Computed values

formula & case & functional & remark & adsorption energy E$_{ads}$, with ½ E(Al$_{2}$Cl$_{6}$) as the adsorbate reference [eV] \\
\hline
AlCl3 adsorbed on α-cristobalite SiO2(101) with 4.9 Si-CH3 per nm² & coverage 0.61 per nm², intact & rev-vdW-DF2//r2SCAN+rVV10 & not checked against measurements & 0.00 \\
AlCl3 adsorbed on hydroxylated monoclinic HfO2(-111), with 2.3 terminal OH, 2.3 bridging OH and 2.3 H2O per nm² & coverage 0.76 per nm², intact & ωB97M-V//r2SCAN+rVV10 & not checked against measurements; a bond of the surface opens & -2.36 \\